Compound & System & Functional & Remark & Reaction energy at infinite separation of the adsorbed species [eV] \\
\hline
the reaction chain-C6* → CCCCC* + C* on Ru(0001) & chain-C6: a chain of bare carbon atoms & r2SCAN+rVV10//rev-vdW-DF2 & not checked against measurements & -0.60 \\
MoH(CO)* dissociation to Mo(CO)* + H* at the (110) surface of molybdenum & - & rev-vdW-DF2 & this method puts whole depositions too far uphill & 0.16 \\